Simulation summary

When Ca1 Ga2 Pr1 (Amm2, no. 38) is calculated with r2SCAN, the Pr d-orbital density of states at the Fermi level is 0.84 per eV per Pr atom.